Computed values

r2SCAN meta-GGA predicts that the interface between Ta-terminated rocksalt TaN(111) and fcc Rh(111) (sequence from the lowest layer up, 3:4 near-coincidence of surface cells, strains within 0.1%, 30° rotation between one crystal's close-packed rows and the next's) (remark: an idealized interface) has a net areal charge density σ<sub>Bader</sub> of the lower TaN of 6.9 e/nm² and an upper rhodium net Bader charge per unit area of -6.9 e/nm². r2SCAN meta-GGA predicts that the Ta-terminated rock-salt TaN(111) / fcc Ir(111) junction (listed from the bottom up, matched at 3:4 surface cells, strained by up to 0.5%, each crystal's close-packed rows turned from the last one's by 30°) (remark: an idealized interface) has a net areal charge density σ<sub>Bader</sub> of the lower TaN of 7.6 e/nm² and an upper iridium net Bader charge per unit area of -7.6 e/nm².